Simulation summary

Sc-Ni compound ScNi (Pm$\bar{3}$m)
functional: DFT-r2SCAN
reflectivity at 450 nm: 35 %
reflectivity at 550 nm: 31 %
reflectivity at 633 nm: 39 %
reflectivity at 650 nm: 42 %